DFT results

Calculations on an O vacancy (charge 0; 5.3 Å into the amorphous SiO2 from the interface; nearest its centre are Si at 1.4 Å, Si at 1.4 Å and O at 2.1 Å) in a stack of SiO$_2$ on (001)-oriented Si with PBEsol on HSE06 geometries (remark: atoms' shifts narrowly missed their lab check; one small model of the interface) yield a mean defect-induced chemical shift of the silicon 2p binding energy (initial state, 2 atoms at 3.3 Å from the defect centre) of 0.00 eV, a change in initial-state O 1s binding energy caused by the defect at one atom 3.3 Å from its centre of 0.02 eV, a change in initial-state Si 2p binding energy caused by the defect at one atom 3.4 Å from its centre of 0.10 eV, a change in initial-state O 1s binding energy caused by the defect at one atom 3.6 Å from its centre of 0.01 eV, an initial-state ΔBE(Si 2p) due to the defect (single atom, lower ΔBE of 2 site types 3.9 Å from defect center) of -0.03 eV and a defect-induced initial-state Si 2p binding-energy shift for one atom 3.9 Å from the defect center (higher-valued of 2 site types at that distance) of 0.03 eV.